Computed values

α-cristobalite SiO2(101) with 4.9 single silanols per nm², band of the O-H stretch of weakly hydrogen-bonded OH bonded to Si (the higher in wavenumber of 2 such; 2 modes per cell) at the reacting site before the step Hf-O-H* + ZrCl4 → Hf-O-ZrCl3* + HCl (earlier: HfCl4 binds at O-H and loses Cl as HCl, then H2O replaces the grafted group's Cl with OH, releasing HCl (three times)), 1.6 nm² cell / PBEsol (remark: not checked against measurements) / IR intensity per cell with the field normal to the surface: 13 km/mol